Formula & Space group & Functional & Spin polarization P of the electric current (P < 0 for minority spin) [%] & Difference between the maximum and minimum plasma frequencies [eV] \\
\hline
LaCu$_{4}$PO & Cmcm & GGA-PBEsol & 0.0 & 4.31 \\